First-principles data

Ba3ZnGa (space group Cmcm)
functional: r²SCAN+rVV10
hyperbolic window width: 0.00 eV
mean interband ε″ (800–2500 nm): 31

CsCdAlF6 (space group Imma)
functional: DFT (r2SCAN)
energy offset between the first and second valence bands: 0.36 eV

Co3Rh2Ir4 (space group C2/m)
functional: DFT (r2SCAN)
worst-axis ρ0λ: 11.4 ×10⁻¹⁶ Ω m²
spin polarization of the current: -9 %

Sr5Cu2N4 (space group P4/ncc)
functional: DFT (r2SCAN)
per-atom electron population of the occupied Cu(3d) states: 9.5
occupied Cu 3d band center relative to the valence band maximum: -2.70 eV
per-atom electron population of the occupied N(2p) states: 4.7
occupied N 2p band center relative to the valence band maximum: -1.69 eV

Co3Se4O10Cl2 (space group C2/m)
functional: hybrid DFT (HSE06)
calculated min. direct gap: 4.30 eV

NiRhCu3 (space group Cc)
functional: DFT (r2SCAN)
calculated band gap: 0.00 eV

cubic SrTaO3
functional: DFT (r2SCAN)
Re(ε) at 633 nm: -1.5
absorptive part ε2 of the complex permittivity for 633 nm light: 0.45

YTa2Al4 (space group I4/mmm)
functional: DFT (r2SCAN)
mean atomic volume: 18.3 Å³/atom